DFT results

- InGaSb$_2$ in Pmc2$_1$, (110) surface, t$_{film}$ = 11.6 Å: MS0 electron affinity (EA) 3.97 eV
- Mg2Cd3SeSTe3 in C2221: r2SCAN electron effective mass m* 0.17 mₑ
- RuGa$_2$ in Fddd, zinc incorporated on the gallium sublattice (ZnGa), on 1 of 32 sublattice sites: HSE06 calculated largest energy gap near the Fermi level 0.445 eV, calculated HOMO-LUMO gap 0.000 eV [expt.: undoped RuGa2 (Fddd): optical gap = 0.85 eV (298 K)]
- Cs$_6$AgAuO$_2$ in P-6m2: PBEsol ⟨ε$_∞$⟩ 5.189, static refractive index n(0) averaged over directions 2.278
- RbNa2AcI6 in R3, neutral I vacancy (3-fold site), 30-atom cell: HSE06 calculated largest energy gap near the Fermi level 3.085 eV, calculated HOMO-LUMO gap 0.894 eV, total magnetic moment per cell 1 μB, highest spin magnetic moment among all atomic sites 0.129 μB
- Ir$_2$Al$_8$Ge in C2/m, (010) surface, t$_{film}$ = 21.4 Å: PBEsol work function 4.37 eV
- BaMnP2S8 in P-3: r2SCAN hole effective mass (harmonic mean over directions) 1.205 mₑ, highest spin magnetic moment among all atomic sites 3.167 μB
- LaZrNbN$_3$ in P2$_1$/m: HSE06 calculated band gap 0.00 eV
- Ga3PSb2 in R3, neutral O interstitial, 24-atom cell: PBEsol calculated HOMO-LUMO gap 0.000 eV
- Zr$_3$Te$_2$ in I4/mmm, iodine incorporated on the tellurium sublattice (ITe), on 1 of 10 sublattice sites: r2SCAN+D3(BJ) density of states within about 0.4 eV of the Fermi energy 0.572 states/eV per atom
- YbZnPb in P6$_3$mc, (10-10) surface, t$_{film}$ = 8.1 Å: HSE06 calculated band gap 0.00 eV
- CaAuZn3 in Cmcm, (110) surface, 20.5 Å film: HSE06 calculated band gap 0.00 eV
- Ga$_3$Al$_5$N$_7$P in P3m1, silicon incorporated on the aluminum sublattice (SiAl) (site 2 of 5), on 1 of 15 sublattice sites: PET-OMat-S (machine-learned potential) substitutional energy 1.82 eV
- Mg$_2$CdHgTe$_4$ in P3m1: PET-OMAD-S (machine-learned potential) incompressibility 38 GPa
- Ag4BiSb in F-43m, Si substituting for Bi, 1 in 4: mBEEF (remark: doubtful: it includes the strain energy of another functional's geometry) substitutional energy 1.02 eV
- Cs$_2$PbZn$_2$S$_4$ in C2/m, (010) surface, t$_{film}$ = 6.1 Å: r2SCAN surface energy γ 0.41 J/m²
- Ba$_5$CaAs$_6$ in Amm2: SCAN+rVV10 (remark: doubtful: it includes the strain energy of another functional's geometry) formation energy from the elements -1.24 eV atom⁻¹
- VRh in P4/mmm, zirconium incorporated on the vanadium sublattice (Zr$_\text{V}$), on 1 of 16 sublattice sites: HSE06 density of states within about 0.4 eV of the Fermi energy 0.738 states/eV per atom
- Zr$_2$TiGa$_2$ in P4/mbm, (100) surface, t$_{film}$ = 10.5 Å: r2SCAN average nearest-neighbor distance 2.677 Å, slab thickness between the outermost nuclei 9.155 Å, shortest interatomic distance 2.518 Å
- CuHg$_2$GaSe$_4$ in I-42m, neutral copper monovacancy (VCu), 32-atom simulation cell, with respect to the elemental phases: PET-OMat-S+D3(BJ) (machine-learned potential) E$_{form}$ 0.26 eV
- Sc5RhAg4 in P4/mmm: PBEsol incompressibility 102 GPa
- Fe3Co5 in P3m1, (11-20) surface, 6.1 Å film: PBEsol surface energy γ 2.84 J/m²
- Ba$_5$Sr$_4$Mg in P4/mmm, (110) surface, t$_{film}$ = 6.1 Å: HISS (remark: doubtful: it includes the strain energy of another functional's geometry) surface energy γ 0.31 J/m²
- Ag$_5$Pb$_2$O$_6$ in P-31m, neutral helium at an interstitial site (He$_\text{i}$), cell size N$_{atoms}$ = 39: PBEsol density of states within about 0.4 eV of the Fermi energy 0.104 states/eV per atom
- Sr$_2$Zn$_4$AlGe$_3$ in P-4m2, neutral boron at an interstitial site (B$_\text{i}$), 30-atom simulation cell, with respect to the elemental phases: PBEsol E$_{form}$ 2.13 eV
- ScBi$_4$SbTe$_9$ in Cm, free-standing 2D crystal, 2-layer: r2SCAN+D3(BJ) average nearest-neighbor distance 3.000 Å, thickness excluding van der Waals radii 18.10 Å, mean interlayer spacing ⟨d⟩ 10.50 Å
- Nb2GaC MAX phase in P63/mmc, Zn substituting for Ga, 1 in 8: HSE06 density of states within about 0.4 eV of the Fermi energy 0.321 states/eV per atom
- In3PAs2 in Imm2: PBEsol formation energy from the elements -0.19 eV atom⁻¹
- Ge$_5$Si in P2$_1$: r2SCAN electron effective mass m* 0.14 mₑ
- CsH$_2$N in P1, neutral hydrogen interstitial (H$_\text{i}$), 52-atom simulation cell, with respect to the elemental phases: LDA (remark: doubtful: it includes the strain energy of another functional's geometry) E$_{form}$ -0.34 eV
- LaYBC$_2$ in I4mm: r2SCAN+SOC density of states within about 0.2 eV of the Fermi energy 0.287 states/eV per atom
- Sr$_2$Au$_2$Bi in Cmmm, (110) surface, t$_{film}$ = 4.5 Å: HSE06 (remark: doubtful) work function 3.19 eV